Crystal & Symmetry & System & Functional & Remark & Result \\
\hline
tetragonal ScGa₃Al₂N₆ & P4̄m2 & - & DFT-HSE06 & - & cell length a 3.195 Å; c lattice constant 13.53 Å \\
Hf3C2Si & P63/mmc & neutral B interstitial, 36-atom cell & DFT-r2SCAN & - & largest displacement of a host atom 0.149 Å \\
hexagonal ZrIrP & P6̄2m & (101̄0) surface, thickness t = 11.0 Å & rev-vdW-DF2 & - & computed band gap 0.0 eV \\
orthorhombic CdHg₄S₂Se₃ & Imm2 & (100) surface, thickness t = 4.3 Å & DFT-HSE06 & - & computed min. direct gap 2.032 eV \\
monoclinic Zr₃MnIn₆ & Pm & - & DFT-r2SCAN & - & DOS within ~0.4 eV of EF 0.469 states/eV per atom; spin polarization P close to the Fermi level -11.66 %; largest on-site spin moment 4.084 μ_B; mixing energy relative to Mn₂In₃ and Zr₂In₃ in the P4/m structure -0.620 meV/atom \\
tetragonal ScZr₁₂Al₃ & P4/mmm & neutral vacant Zr site (site 5 of 5), 32 atoms per supercell, pure elements as reference & r2SCAN+rVV10 & - & energy of formation 2.5 eV \\
orthorhombic Mg₅Sn₂ & Ibam & (110) surface, thickness t = 13.1 Å & DFT-PBEsol & - & computed band gap 0.0 eV \\
trigonal CoNiCu₂ & P3m1 & (112̄0) surface, thickness t = 7.4 Å & N12 & - & vacuum work function 4.0 eV \\
monoclinic In₂Ge₂O₇ & - & Sr incorporated on the In sublattice, on 1 of 6 sublattice sites & DFT-PBEsol & - & cell length a 6.784 Å; unit-cell edge length b 8.961 Å; c lattice constant 4.912 Å; mean dopant-site bond length (CN = 6) 2.507 Å; ΔV/V (per-atom volumes) 2.247 % \\
orthorhombic Ga₂BN₃ & Imm2 & (100) surface, thickness t = 7.4 Å & DFT-PBEsol & - & γ_surf 1.6 J/m2 \\
monoclinic CoPtNi₃Al₃ & Pm & neutral vacant Al site (site 1 of 3), 24 atoms per supercell, pure elements as reference & DFT-r2SCAN & - & energy of formation 2.8 eV \\
TiV2C2 & R-3m & (11-20) surface, 8.8 Å film & DFT-r2SCAN & - & γ_surf 3.5 J/m2 \\
trigonal BaMgAu & P31m & neutral Mg on the Ba site, supercell size: 27 atoms & DFT-r2SCAN & - & average displacement of first-nearest-neighbor atoms away from the defect site -0.338 Å; largest displacement of a host atom 0.522 Å \\
trigonal MgHg₂ZnS₄ & P3m1 & Cu incorporated on the Hg sublattice (site 2 of 2), on 1 of 8 sublattice sites & DFT-r2SCAN & - & cell length a 3.996 Å; c lattice constant 13.23 Å; mean dopant-site bond length (CN = 4) 2.294 Å; ΔV/V (per-atom volumes) -2.801 % \\
cubic V₆PdSb & Pm3̄ & Ag incorporated on the Pd sublattice, on 1 of 4 sublattice sites & DFT-r2SCAN & doubtful: it includes the strain energy of another functional's geometry & substitution energy 1.6 eV \\
orthorhombic SiS₂ & Pna2₁ & (110) surface, thickness t = 13.9 Å & DFT (LDA) & - & computed min. direct gap 1.205 eV \\
trigonal Mo₂Al & P3̄m1 & (101̄1) surface, thickness t = 11.0 Å & r2SCAN+SOC & - & vacuum work function 3.9 eV \\
hexagonal WRh₃ & P6₃/mmc & Cr incorporated on the Rh sublattice, on 1 of 18 sublattice sites & SevenNet-0 (machine-learned potential) & - & substitution energy 0.6 eV \\
rhombohedral MgLa₂MnO₆ & R3̄ & (112̄0) surface, thickness t = 5.5 Å & DFT-PBEsol & doubtful: the result may have an error that comes from the set-up or the analysis & largest on-site spin moment 2.328 μ_B \\
Cu2SnTe3 & Imm2 & - & DFT-PBEsol & - & average volume per atom 28 Å³ per atom \\
IrNi4 & I4/m & (100) surface, 8.4 Å film & DFT-r2SCAN & - & DOS within ~0.2 eV of EF 1.099 states/eV per atom; spin polarization P close to the Fermi level -59.12 %; largest on-site spin moment 0.971 μ_B \\
SrCaMgP₂ & - & (110)-oriented film, ~8 Å thick, indexed on the ordered crystal's axes, outermost Ca replaced by Ba & HISS & - & ionization potential 2.7 eV \\
MnFe5CoNi & Immm & - & r2SCAN+rVV10 & - & DOS within ~0.4 eV of EF 0.673 states/eV per atom; spin polarization P close to the Fermi level -47.53 %; largest on-site spin moment 2.982 μ_B \\
tetragonal Sr₄Zn₄BiAs₃F₄ & I4mm & - & DFT-HSE06 & - & mixing energy relative to SrZnBiF and SrZnAsF in the P4/nmm structure 13.35 meV/atom \\
rhombohedral Ga₂S₂Te & R3̄m & - & DFT (LDA) & - & elastic stiffness coefficient c33 44.73 GPa; elastic stiffness coefficient c44 8.85 GPa; Poisson's ratio (Voigt–Reuss–Hill average) 0.320 \\
orthorhombic Rb₂KOCl & Cmcm & (110) surface, thickness t = 3.9 Å & DFT-HSE06 & - & computed min. direct gap 1.739 eV \\
monoclinic HfPtSe₃Te & Cm & ultrathin sheet, number of layers: 1 & vdW-DF2 & - & computed band gap 0.0 eV \\
V5MnSi2 & P-4m2 & - & DFT-PBEsol & doubtful: the average over energy may be far from the value at the Fermi level itself, and can even change the other way & DOS within ~0.4 eV of EF 0.856 states/eV per atom \\
tetragonal Mg₄RhGa & I4/mcm & - & mBEEF & - & DOS within ~0.4 eV of EF 0.367 states/eV per atom \\
Ti12FeCo3 & C2/m & - & EAM (force field) & - & average volume per atom 16 Å³ per atom \\
tetragonal perovskite KMnF₃ & I4/mcm & Cr incorporated on the Mn sublattice, on 1 of 8 sublattice sites & PBEsol+DMFT & - & maximum long-time d-shell magnetic moment in the paramagnetic phase 4.913 μ_B; largest instantaneous d-shell moment m_inst 4.921 μ_B \\
orthorhombic SrPd₂Sb & Pnma & - & DFT (LDA) & doubtful: it includes the strain energy of another functional's geometry & formation energy per atom -0.8 eV atom⁻¹ \\